First-principles data

zinc-blende GaAs (space group F-43m), Pt on Ga's site, charge +1, spin 1, about Cs symmetry, nucleus: As with 4 Ga at 2.45 to 2.46 Å, 6.18 Å from the atom with the most spin
functional: HSE06
remark: the ground state is unsure; sensitive to the k-mesh; the isotropic part lacks core polarization; in a test radical the isotropic part was over 25% off the all-electron value
isotropic hyperfine coupling to arsenic-75: 19.9 MHz
axial hyperfine interaction parameter b for ⁷⁵As (where A∥ = a + 2b): 4.40 MHz